Computed values

compound  symmetry  system  functional  theoretical band gap [eV]
rhombohedral ordered Sn$_{0.25}$Si$_{0.75}$  R3m  -  GW (G0W0@HSE06)  0.83
tetragonal SrMg$_{2}$Si$_{2}$  I4/mmm  in the BaMg$_{2}$Si$_{2}$ lattice  HISS+SOC  0.00